GGA-PBE gives Ga2SbBi (space group I-42d, no. 122) a lattice constant a of 6.355 Å and a lattice constant c of 12.56 Å. rev-vdW-DF2 gives a beta-NaFeO2-type magnesium silicon nitride(010) slab (slab thickness = 16.2 Å) (remark: doubtful: it includes the strain energy of another functional's geometry) a surface energy of 2.27 J/m2.